Simulation summary

With SOGGA11, we obtain for a neutral Ti interstitial (Ti_i) in rhombohedral AlTi5HfC3 (R3m) (40-atom cell, from the pure elements) (remark: doubtful: it includes the strain energy of another functional's geometry) an E_form of 4.82 eV.